First-principles data

Formula	Method	Remark	Standard deviation over sites of the Fermi level, counted upwards from the conduction band minimum, at which the ion takes two electrons and parts into a neutral O vacancy and a distant ion (charge +1) [eV]
chlorine substituting for oxygen in amorphous indium gallium zinc oxide (In:Ga:Zn = 5:1:6)	HSE06 (relaxed in HSE06)	a learned potential made the glass; not checked against measurements; some of the neutral vacancies are shallow in r2SCAN, and may ionise in a larger cell	0.35